DFT results

ordered Ta0.2Nb0.8 in I4/m; DFT-PBEsol; mean atomic volume 18 Å3/atom
NiSrO3 in R-3m; PBEsol+DMFT; maximum long-time d-shell magnetic moment in the paramagnetic phase 0.091 μ_B; largest instantaneous d-electron local moment 1.209 μ_B; QP mass enhancement 1.082